DFT results

At the PBE+D4 level, trigonal Ga2AlP3 (#156) (-1.2% equibiaxial strain in (0001)) shows a mean atomic volume of 19.8 Å³/atom.
According to PBEsol, tetragonal TaSbV2O10 (#75) (remark: doubtful) has a harmonic mean of the directional hole effective masses of 1.937 m_0.
According to PBE+D3(BJ), TiSnSe4 (P3m1) (+0.75% uniaxial strain along [0001]) has a strain energy Es of 0.102 meV/atom and a σ_uniaxial (tensile > 0) of 0.253 GPa.
At the PBEsol level, hexagonal HfMo5N6 (#187) shows a mean atomic volume of 10.1 Å³/atom.
At the PBE level, KBiHf2O6 (Amm2) shows a harmonic mean of the directional hole effective masses of 1.774 m_0.
At the r²SCAN level, rhombohedral Hf2ZrTi2N5 (#166) (+1.5% uniaxial strain parallel to [0001]) shows a calculated energy band gap of 0.00 eV.
According to PET-OMat-S (machine-learned potential), trigonal Zr5VC4 (#164) has a minimum optical phonon frequency ω_min at the Γ point (imaginary modes negative) of -34.01 cm^-1.
According to PBEsol, orthorhombic CoNi3Si8 (#47) (remark: doubtful) has a density of electronic states g(E) within roughly 0.4 eV on either side of the Fermi level of 0.195 states/eV per atom.
At the PBE level, Sr2RuSnO6 (I4/m) shows a density of electronic states g(E) within roughly 0.4 eV on either side of the Fermi level of 0.351 states/eV per atom, a spin polarization near the Fermi level of -87.10 % and a highest spin moment of any atom of 1.402 μ_B.
According to PET-MAD-S 1.6 (machine-learned potential), AgCd2InS4 (Pmn21) has a mean atomic volume of 25.0 Å³/atom.
According to PBE, MgGa2GeN4 (I-4) (+1.5% biaxial strain in the (001) plane, other dimensions held) has a strain energy Es of 5.365 meV/atom and an average in-plane stress (tensile positive) of 4.672 GPa.
According to PBE, orthorhombic Ga3Al3P4As2 (#25) (+1% uniaxial strain parallel to [010]) has a calculated energy band gap of 1.27 eV.